crystal; space group; system; theory; remark; result
TiPt5Au3; Imm2; -; r2SCAN; -; "density of states N(E) averaged over approximately E_F ± 0.4 eV 0.547 states/eV per atom; ΔH_mix relative to TiPt8 (I4/mmm) and TiAu8 (I4/mmm) 10.94 meV/atom"
Li2TlAlSe4; I-4; neutral Al vacancy, 40-atom cell; HSE06; -; "computed HOMO-LUMO energy gap ΔE_HL 0.994 eV; net spin magnetization integrated over the cell 1 Bohr magnetons; maximum atom-resolved spin moment 0.332 Bohr magnetons"
Sc2InGaO6; R3, No. 146; neutral In vacancy, calculated in a cell of 40 atoms; mBJ; -; "net spin magnetization integrated over the cell 3 Bohr magnetons; maximum atom-resolved spin moment 0.713 Bohr magnetons"
CaCu4Zn2; -; thin film exposing the (101) face, ~8 Å thick, indexed on the ordered crystal's axes, outermost Cu replaced by Ag; PBEsol; -; electron work function 4.4 eV
Ca2MgPd3Sb4; P-4m2; neutral Sb interstitial, 30-atom cell, from the pure elements; r2SCAN+D3(BJ)+SOC; doubtful: it includes the strain energy of another functional's geometry; formation energy 1.5 eV
Sn3As2S6; P-3, No. 147; (10-11) slab, slab thickness = 8.8 Å; r2SCAN; -; electron affinity 3.6 eV
Ba2LaNbO6; C2/m, No. 12; Lu-for-La substitution, 1-in-4 replacement; PBEsol; -; "a-axis length 10.39 Å; unit-cell parameter b 6.006 Å; lattice parameter c 6.073 Å; mean dopant-site bond length (CN = 6) 2.234 Å; relative variation of the volume per atom -2.026 %"
Co2Cu2Al; I4/mmm; -; PBEsol; -; net spin moment 0.3 μB/atom
Pd2AgCu3; -; (101) film, about 8 Å thick ({310} on the underlying cubic axes); PBEsol; -; computed band gap 0.0 eV
BaPtAl2; R3m; (11-20) surface, 6.5 Å film; r2SCAN; -; electron work function 3.0 eV
Rh6CuAl5; Cmmm; (010) surface, 12.6 Å film; r2SCAN+D3(BJ)-ATM; -; electron work function 4.9 eV
CaI2; R-3m, No. 166; neutral Ca self-interstitial, calculated in a cell of 36 atoms; PBEsol+D3; -; "net spin magnetization integrated over the cell 0.000 Bohr magnetons; maximum atom-resolved spin moment 0.000 Bohr magnetons"
Ag2HgSnS2Se2; Fmm2; Si substituting for Sn, 1 in 4; HSE06; -; "computed largest gap near E_F 0.783 eV; computed HOMO-LUMO energy gap ΔE_HL 0.783 eV"
Sc4GeTe3; Cmmm, No. 65; As-for-Ge substitution, 1-in-4 replacement; LDA; doubtful: it includes the strain energy of another functional's geometry; energy of substitution -1.0 eV
3R-NbSe2; -; Ta-for-Nb substitution, 8.33% Ta substitution; HSE06+D3(BJ); doubtful: the cells may differ in a second way, such as a distortion that only some of them made, so their differences needn't come from the stated change; density of states N(E) averaged over approximately E_F ± 0.4 eV 0.393 states/eV per atom
Cd4Zn3S4Se3; R3m, No. 160; Br-for-S substitution (site 3 of 4), 1-in-12 replacement; HSE06; -; energy of substitution 1.4 eV
FeCr2Se4; C2/m, No. 12; (010) slab, slab thickness = 3.6 Å; HSE06; -; net spin moment 1.4 μB/atom
CsRbNbI6; F-43m, No. 216; -; PBEsol+DMFT; -; computed band gap 0.0 eV
LaZn4; Cmcm, No. 63; (100) slab, slab thickness = 9.4 Å; r2SCAN; -; electron work function 3.9 eV
Ti2ZnAl2Ga; P2/m, No. 10; -; r2SCAN; -; "a-axis length 3.833 Å; unit-cell parameter b 4.012 Å; lattice parameter c 6.304 Å; density 5.120 g cm⁻³; avg. NN distance r_NN 2.706 Å; mean Al–neighbor distance (12 nearest neighbors) 2.800 Å"
Ba2PdGa2; -; thin film exposing the (001) face, film thickness ~11 Å, plane indexed on the ordered lattice; PBEsol; -; density of states N(E) averaged over approximately E_F ± 0.2 eV 0.794 states/eV per atom
Nb2WS4Se2; Cm; sheet, 2 layers; HISS+SOC; doubtful; electron work function 6.3 eV
rock-salt AgF; Fm-3m; (001) surface, 7.3 Å film; rev-vdW-DF2; -; electron work function 5.6 eV
MgCdZn4S6; Cm, No. 8; -; PBEsol; -; "mean Mg–neighbor distance (4 nearest neighbors) 2.448 Å; mean Cd–neighbor distance (4 nearest neighbors) 2.520 Å"
ordered Sc0.5Ga0.5N; Cm, No. 8; (010) slab, slab thickness = 6.7 Å; HSE06; -; surface energy σ 1.4 J/m²
RuRhPt2Al4; P4mm; (110) surface, 4.3 Å film; r2SCAN; doubtful; density of states N(E) averaged over approximately E_F ± 0.2 eV 0.557 states/eV per atom
CoPtNi2; I4/mmm, No. 139; Fe-for-Co substitution, 1-in-8 replacement; HSE06; -; "density of states N(E) averaged over approximately E_F ± 0.4 eV 0.282 states/eV per atom; spin polarization near E_F -29.59 %; net spin magnetization integrated over the cell 36.61 Bohr magnetons; maximum atom-resolved spin moment 3.588 Bohr magnetons"
pseudo-hollandite TlCr5S8; -; neutral S vacancy (site 3 of 4), calculated in a cell of 28 atoms; r2SCAN+rVV10; not the ground state; "net spin magnetization integrated over the cell 32 Bohr magnetons; maximum atom-resolved spin moment 3.268 Bohr magnetons"
HfZrSn; Pnma, No. 62; neutral Sn vacancy, calculated in a cell of 24 atoms; r2SCAN+SOC; -; density of states N(E) averaged over approximately E_F ± 0.4 eV 0.874 states/eV per atom
RuRh2Ga3; P4/mmm, No. 123; -; HSE06; -; density of states N(E) averaged over approximately E_F ± 0.2 eV 0.185 states/eV per atom
Fe5Sn; P-3m1, No. 164; (10-10) slab, slab thickness = 10.6 Å; r2SCAN; -; electron work function 3.9 eV
Zn2CdS2Se; Cmc2_1, No. 36; -; r2SCAN; -; "density 4.787 g cm⁻³; avg. NN distance r_NN 2.391 Å; a-axis length 12.04 Å; unit-cell parameter b 6.886 Å; lattice parameter c 6.465 Å; mean Zn–neighbor distance (4 nearest neighbors) 2.368 Å"